First-principles data

tetragonal palladium mercury phosphide Pd5HgP [P4/mmm], neutral Pd monovacancy (V_Pd) (12-fold site), cell size N_atoms = 28 by HSE06 -> density of states within about 0.4 eV of the Fermi level 0.282 states/eV per atom
La2Cu2AlGa5 [Amm2] by PBEsol -> density of states within about 0.4 eV of the Fermi level 0.332 states/eV per atom, shear modulus (Hill average) 51.30 GPa, Young's modulus (Hill average) 128.8 GPa, highest zone-centre vibration of the computed cell 322.8 cm⁻¹, energy of mixing from LaCuGa3 and LaCuAl3 in the I4mm structure 13.02 meV/atom, Poisson's ratio (Hill average) 0.255
TaGe2 [P3212] by PBEsol -> density of states within about 0.4 eV of the Fermi level 0.323 states/eV per atom
trigonal Ag-Zn-Ga compound AgZn7Ga4 [P-3m1], Mg substituting for Ag (Mg_Ag), 1/4 substitution by PBEsol -> density of states within about 0.4 eV of the Fermi level 0.273 states/eV per atom
cubic V-Rh-Cu compound V6RhCu [Pm-3], neutral C interstitial defect (C_i), cell size N_atoms = 32 by HSE12s -> density of states within about 0.4 eV of the Fermi level 0.744 states/eV per atom
hexagonal Y-Ir-Al compound Y2IrAl3 [P63/mmc], La substituting for Y (La_Y), 1/12 substitution by HSE06 -> density of states within about 0.4 eV of the Fermi level 0.299 states/eV per atom
tetragonal Y-Rh-Cu-Ga compound YRh4CuGa2 [P4/mmm] by HSE06 -> density of states within about 0.4 eV of the Fermi level 0.320 states/eV per atom
triclinic TaAlSe2S2 [P-1] by LDA -> density of states within about 0.4 eV of the Fermi level 0.215 states/eV per atom
hexagonal molybdenum gallium carbide Mo2Ga2C [P63/mmc], Al substituting for Ga (Al_Ga), 1/16 substitution by HSE06 -> density of states within about 0.4 eV of the Fermi level 0.316 states/eV per atom
triclinic Mo8Ti2Ge3Si3 [P1], neutral Si monovacancy (V_Si) (site 2 of 2), cell size N_atoms = 32 by HSE12s -> density of states within about 0.4 eV of the Fermi level 0.416 states/eV per atom
HfTi3Al2 [P-3m1] by r2SCAN -> density of states within about 0.4 eV of the Fermi level 0.923 states/eV per atom
orthorhombic V-Mo compound VMo2 [Cmcm] by HSE06 -> density of states within about 0.4 eV of the Fermi level 0.477 states/eV per atom
tetragonal barium cobalt nitride BaCo2N2 [I4/mcm], O substituting for N (O_N), 1/12 substitution by HSE12s (remark: doubtful: the cells may be in different spin or electronic states, so their differences needn't come from the stated change) -> density of states within about 0.4 eV of the Fermi level 0.225 states/eV per atom
Ti2As [P31m], Zr substituting for Ti (12-fold site), 1 in 18 by HSE06 -> density of states within about 0.4 eV of the Fermi level 0.653 states/eV per atom
cubic vanadium aluminum selenide V4AlSe8 [F-43m], Ti substituting for vanadium (Ti_V), 1/8 substitution by r2SCAN -> density of states within about 0.4 eV of the Fermi level 0.321 states/eV per atom, spin polarisation near the Fermi level 45.70 %, net spin moment of the cell 11.13 μB, largest spin moment on one atom 1.836 μB
triclinic copper silver lead telluride CuAgPbTe3 [P1] by AM05 -> density of states within about 0.4 eV of the Fermi level 0.512 states/eV per atom
trigonal ZrHf3S7Te [P3m1] by LDA (remark: doubtful) -> density of states within about 0.4 eV of the Fermi level 0.154 states/eV per atom
tetragonal Tb-Co-Ga compound Tb2CoGa8 [P4/mmm], Ge substituting for Ga (Ge_Ga) (site 2 of 3), dopant: Ge, 12.5% by PBEsol (remark: not the ground state) -> density of states within about 0.4 eV of the Fermi level 1.216 states/eV per atom, spin polarisation near the Fermi level -70.75 %, net spin moment of the cell 11.31 μB, largest spin moment on one atom 5.878 μB
monoclinic Sc-Ru-In compound Sc3Ru4In [C2/m] by PBEsol -> density of states within about 0.4 eV of the Fermi level 0.882 states/eV per atom
monoclinic Au-Sn compound AuSn2 [C2/c], Al substituting for Sn (Al_Sn), 1/16 substitution by BLYP -> density of states within about 0.4 eV of the Fermi level 0.436 states/eV per atom
rhombohedral ZrYHCl [R3m], Sc substituting for Y (Sc_Y), 1/7 substitution by r2SCAN -> density of states within about 0.4 eV of the Fermi level 0.820 states/eV per atom
tetragonal Ru-Ir-Cu-Al compound RuIrCu2Al8 [P422], Co substituting for Cu (Co_Cu) (next to 8 Al and 2 Ru), 1/8 substitution by PBEsol -> density of states within about 0.4 eV of the Fermi level 0.456 states/eV per atom
tetragonal cobalt aluminum germanide Co2AlGe [P4/mmm], In substituting for Ge (In_Ge), 1/8 substitution by HSE06 (remark: doubtful: the cells may be in different spin or electronic states, so their differences needn't come from the stated change) -> density of states within about 0.4 eV of the Fermi level 0.242 states/eV per atom
α-VSr2O4 [I4/mmm], Mn substituting for vanadium (Mn_V), 1/5 substitution by r2SCAN -> density of states within about 0.4 eV of the Fermi level 0.200 states/eV per atom, spin polarisation near the Fermi level 84.92 %, net spin moment of the cell 6.924 μB, largest spin moment on one atom 2.566 μB